First-principles data

r²SCAN gives H interstitial defect in a low-density amorphous InGaZnO<sub>4</sub> network (5.24 g cm⁻³) (charge +1, as a hydroxyl whose O is bonded to In at 2.20 Å, In at 2.22 Å, In at 2.22 Å, with the next O 1.77 Å from H) (remark: a learned potential made the glass; this method's wavenumbers just missed their lab check) a calculated harmonic O-H stretch frequency of 3328 cm-1, a bond length d(O-H) of 0.982 angstrom and a Bader net charge on hydrogen of 0.59 e. r²SCAN gives H at an interstitial site in amorphous In-Zn oxide (In:Zn = 2:1 at. ratio) (charge +1, as a hydroxyl whose O is bonded to Zn at 2.02 Å, Zn at 2.09 Å, In at 2.33 Å, with the next O 2.71 Å from H) (remark: a learned potential made the glass; this method's wavenumbers just missed their lab check) a calculated harmonic O-H stretch frequency of 3715 cm-1, a bond length d(O-H) of 0.967 angstrom and a Bader net charge on hydrogen of 0.54 e. r²SCAN gives interstitial H in a non-crystalline In-Ga-Zn mixed oxide (In:Ga:Zn = 1:4:1 by moles of metal) (charge +1, as a hydroxyl whose O is bonded to Ga at 1.86 Å, Zn at 2.02 Å, with the next O 2.13 Å from H) (remark: a learned potential made the glass; this method's wavenumbers just missed their lab check) a calculated harmonic O-H stretch frequency of 3673 cm-1, a bond length d(O-H) of 0.969 angstrom and a Bader net charge on hydrogen of 0.58 e. r²SCAN predicts that H at an interstitial site in amorphous In-Ga oxide (In:Ga = 3:1 at. ratio) (charge +1, as a hydroxyl whose O is bonded to In at 2.15 Å, In at 2.20 Å, In at 2.23 Å, with the next O 1.54 Å from H) (remark: a learned potential made the glass; this method's wavenumbers just missed their lab check) has a calculated harmonic O-H stretch frequency of 2851 cm-1, a bond length d(O-H) of 1.006 angstrom and a Bader net charge on hydrogen of 0.64 e. r²SCAN predicts that amorphous In<sub>2</sub>O<sub>3</sub> containing an H_i defect (charge +1, as a hydroxyl whose O is bonded to In at 2.23 Å, In at 2.28 Å, In at 2.29 Å, with the next O 1.91 Å from H) (remark: a learned potential made the glass; this method's wavenumbers just missed their lab check) has a calculated harmonic O-H stretch frequency of 3326 cm-1, a bond length d(O-H) of 0.986 angstrom and a Bader net charge on hydrogen of 0.62 e. r²SCAN gives interstitial H in a non-crystalline In-Sn-Zn mixed oxide (In:Sn:Zn = 3:1:2 by moles of metal) (charge +1, as a hydroxyl whose O is bonded to In at 2.12 Å, In at 2.21 Å, with the next O 1.64 Å from H) (remark: a learned potential made the glass; this method's wavenumbers just missed their lab check) a calculated harmonic O-H stretch frequency of 3096 cm-1, a bond length d(O-H) of 0.995 angstrom and a Bader net charge on hydrogen of 0.61 e. r²SCAN predicts that interstitial H in amorphous In-Zn oxide (In:Zn = 1:1) (charge -1, as a hydroxyl whose O is bonded to Zn at 1.98 Å, In at 2.30 Å, Zn at 2.40 Å, with the next O 1.66 Å from H) (remark: a learned potential made the glass; this method's wavenumbers just missed their lab check) has a calculated harmonic O-H stretch frequency of 3142 cm-1, a bond length d(O-H) of 0.991 angstrom and a Bader net charge on hydrogen of 0.60 e. r²SCAN predicts that interstitial H in amorphous In-Ga-Zn oxide (In:Ga:Zn = 2:1:2) (charge +1, as a hydroxyl whose O is bonded to Zn at 2.09 Å, In at 2.19 Å, In at 2.20 Å, with the next O 1.64 Å from H) (remark: a learned potential made the glass; this method's wavenumbers just missed their lab check) has a calculated harmonic O-H stretch frequency of 3016 cm-1, a bond length d(O-H) of 0.998 angstrom and a Bader net charge on hydrogen of 0.61 e. r²SCAN predicts that interstitial H in amorphous In-Ga-Zn oxide (In:Ga:Zn = 1:2:1) (charge -1, as a hydroxyl whose O is bonded to Ga at 1.87 Å, In at 2.25 Å, with the next O 1.7 Å from H) (remark: a learned potential made the glass; this method's wavenumbers just missed their lab check) has a calculated harmonic O-H stretch frequency of 3039 cm-1, a bond length d(O-H) of 1.000 angstrom and a Bader net charge on hydrogen of 0.61 e. r²SCAN gives interstitial H in amorphous In-Ga-Zn oxide (In:Ga:Zn = 2:2:1) (charge +1, as a hydroxyl whose O is bonded to Zn at 1.99 Å, In at 2.17 Å, In at 2.59 Å, with the next O 1.56 Å from H) (remark: a learned potential made the glass; this method's wavenumbers just missed their lab check) a calculated harmonic O-H stretch frequency of 2840 cm-1, a bond length d(O-H) of 1.010 angstrom and a Bader net charge on hydrogen of 0.63 e. r²SCAN gives interstitial H in amorphous In-Ga-Zn oxide (In:Ga:Zn = 2:1:1) (charge +1, as a hydroxyl whose O is bonded to In at 2.20 Å, Zn at 2.27 Å, In at 2.49 Å, with the next O 2.16 Å from H) (remark: a learned potential made the glass; this method's wavenumbers just missed their lab check) a calculated harmonic O-H stretch frequency of 3561 cm-1, a bond length d(O-H) of 0.977 angstrom and a Bader net charge on hydrogen of 0.58 e. r²SCAN predicts that interstitial H in amorphous In-Ga oxide (In:Ga = 1:1) (charge +1, as a hydroxyl whose O is bonded to In at 2.18 Å, In at 2.19 Å, with the next O 1.78 Å from H) (remark: a learned potential made the glass; this method's wavenumbers just missed their lab check) has a calculated harmonic O-H stretch frequency of 3425 cm-1, a bond length d(O-H) of 0.981 angstrom and a Bader net charge on hydrogen of 0.62 e. r²SCAN predicts that H at an interstitial site in amorphous Ga-Zn oxide (Ga:Zn = 1:2 at. ratio) (charge -1, as a hydroxyl whose O is bonded to Zn at 2.04 Å, Zn at 2.06 Å, Zn at 2.08 Å, with the next O 2.7 Å from H) (remark: a learned potential made the glass; this method's wavenumbers just missed their lab check) has a calculated harmonic O-H stretch frequency of 3711 cm-1, a bond length d(O-H) of 0.968 angstrom and a Bader net charge on hydrogen of 0.57 e. r²SCAN gives interstitial H in a non-crystalline In-Ga-Zn mixed oxide (In:Ga:Zn = 3:2:1 by moles of metal) (charge -1, as a hydroxyl whose O is bonded to In at 2.14 Å, In at 2.20 Å, with the next O 1.53 Å from H) (remark: a learned potential made the glass; this method's wavenumbers just missed their lab check) a calculated harmonic O-H stretch frequency of 2958 cm-1, a bond length d(O-H) of 1.001 angstrom and a Bader net charge on hydrogen of 0.60 e. r²SCAN predicts that interstitial H in a non-crystalline In-Ga-Zn mixed oxide (In:Ga:Zn = 5:1:3 by moles of metal) (charge -1, as a hydroxyl whose O is bonded to Zn at 2.04 Å, In at 2.17 Å, In at 2.25 Å, with the next O 1.66 Å from H) (remark: a learned potential made the glass; this method's wavenumbers just missed their lab check) has a calculated harmonic O-H stretch frequency of 2898 cm-1, a bond length d(O-H) of 1.006 angstrom and a Bader net charge on hydrogen of 0.63 e. r²SCAN gives H at an interstitial site in amorphous Ga-Zn oxide (Ga:Zn = 2:1 at. ratio) (charge +1, as a hydroxyl whose O is bonded to Ga at 1.87 Å, Ga at 1.98 Å, with the next O 1.8 Å from H) (remark: a learned potential made the glass; this method's wavenumbers just missed their lab check) a calculated harmonic O-H stretch frequency of 3430 cm-1, a bond length d(O-H) of 0.980 angstrom and a Bader net charge on hydrogen of 0.63 e. r²SCAN predicts that interstitial H in a non-crystalline In-Ga-Zn mixed oxide (In:Ga:Zn = 2:1:3 by moles of metal) (charge +1, as a hydroxyl whose O is bonded to In at 2.16 Å, In at 2.22 Å, Zn at 2.28 Å, with the next O 2.39 Å from H) (remark: a learned potential made the glass; this method's wavenumbers just missed their lab check) has a calculated harmonic O-H stretch frequency of 3773 cm-1, a bond length d(O-H) of 0.964 angstrom and a Bader net charge on hydrogen of 0.58 e. r²SCAN predicts that interstitial H in amorphous Ga-Zn oxide (Ga:Zn = 1:5) (charge -1, as a hydroxyl whose O is bonded to Zn at 1.98 Å, Zn at 1.98 Å, Zn at 2.15 Å, with the next O 2.93 Å from H) (remark: a learned potential made the glass; this method's wavenumbers just missed their lab check) has a calculated harmonic O-H stretch frequency of 3549 cm-1, a bond length d(O-H) of 0.972 angstrom and a Bader net charge on hydrogen of 0.55 e. r²SCAN gives interstitial H in a non-crystalline In-Ga-Zn mixed oxide (In:Ga:Zn = 1:3:2 by moles of metal) (charge +1, as a hydroxyl whose O is bonded to Zn at 2.08 Å, Zn at 2.08 Å, In at 2.17 Å, with the next O 1.9 Å from H) (remark: a learned potential made the glass; this method's wavenumbers just missed their lab check) a calculated harmonic O-H stretch frequency of 3313 cm-1, a bond length d(O-H) of 0.987 angstrom and a Bader net charge on hydrogen of 0.60 e. r²SCAN predicts that H at an interstitial site in amorphous In-Ga oxide (In:Ga = 1:5 at. ratio) (charge +1, as a hydroxyl whose O is bonded to Ga at 1.89 Å, Ga at 2.00 Å, with the next O 2.27 Å from H) (remark: a learned potential made the glass; this method's wavenumbers just missed their lab check) has a calculated harmonic O-H stretch frequency of 3705 cm-1, a bond length d(O-H) of 0.967 angstrom and a Bader net charge on hydrogen of 0.59 e. r²SCAN predicts that interstitial H in a non-crystalline In-Ga-Zn mixed oxide (In:Ga:Zn = 3:1:2 by moles of metal) (charge -1, as a hydroxyl whose O is bonded to Ga at 1.94 Å, Zn at 2.25 Å, In at 2.27 Å, with the next O 2.76 Å from H) (remark: a learned potential made the glass; this method's wavenumbers just missed their lab check) has a calculated harmonic O-H stretch frequency of 3625 cm-1, a bond length d(O-H) of 0.974 angstrom and a Bader net charge on hydrogen of 0.60 e. r²SCAN gives H at an interstitial site in amorphous In-Zn oxide (In:Zn = 1:2 at. ratio) (charge -1, as a hydroxyl whose O is bonded to Zn at 1.93 Å, Zn at 2.00 Å, with the next O 2.61 Å from H) (remark: a learned potential made the glass; this method's wavenumbers just missed their lab check) a calculated harmonic O-H stretch frequency of 3787 cm-1, a bond length d(O-H) of 0.962 angstrom and a Bader net charge on hydrogen of 0.54 e. r²SCAN predicts that H at an interstitial site in amorphous In-Ga oxide (In:Ga = 1:2 at. ratio) (charge +1, as a hydroxyl whose O is bonded to Ga at 1.97 Å, Ga at 1.99 Å, with the next O 2.53 Å from H) (remark: a learned potential made the glass; this method's wavenumbers just missed their lab check) has a calculated harmonic O-H stretch frequency of 3696 cm-1, a bond length d(O-H) of 0.970 angstrom and a Bader net charge on hydrogen of 0.61 e. r²SCAN predicts that interstitial H in a non-crystalline In-Ga-Sn mixed oxide (In:Ga:Sn = 4:1:1 by moles of metal) (charge -1, as a hydroxyl whose O is bonded to In at 2.07 Å, In at 2.11 Å, with the next O 1.63 Å from H) (remark: a learned potential made the glass; this method's wavenumbers just missed their lab check) has a calculated harmonic O-H stretch frequency of 3185 cm-1, a bond length d(O-H) of 0.989 angstrom and a Bader net charge on hydrogen of 0.63 e.